compound, symmetry, functional, result
ThSbS, "P4/nmm, #129", PBEsol, elastic constant C44 42.61 GPa; Poisson's ratio (Hill average) 0.276; longitudinal speed of sound in a polycrystal 4.244 km/s; transverse speed of sound in a polycrystal 2.359 km/s; elastic Debye temperature 270.7 K
Cd2AsCl, "P3m1, #156", SevenNet-0 (machine-learned potential), elastic constant C44 4.78 GPa